Simulation summary

Crystal & System & Functional & Remark & Result \\
\hline
fluorite CeO2 & F at the O position (FO), Δμi = 0 for all elements, relative to the elemental phases & hybrid DFT (HSE06) & not checked against measurements & defect formation energy with EF halfway between the VBM and CBM -2.35 eV; most stable charge state with the Fermi level at midgap 1 e; defect formation energy ΔHD,q (q = +1, EF = EV) -4.16 eV; defect formation energy ΔHD,q (q = 0, EF = EV) -1.17 eV \\
α-As2Te3 & Zn at the As position (ZnAs), 4i Wyckoff site, 6 Te neighbours, mean distance 2.88 Å, chemical potentials set to the elemental phases & r2SCAN+rVV10 with HSE06 band edges & not checked against measurements & defect formation energy with EF halfway between the VBM and CBM -0.38 eV; most stable charge state with the Fermi level at midgap -1 e \\